- CH adsorbed on O-precovered Ir(211) with 5.5 O atoms per nm², simulation cell of 1.09 nm² in the surface plane: rev-vdW-DF2 shortest C–Ir bond length between adsorbate and surface 2.01 Å, C–H bond length in the adsorbate 1.10 Å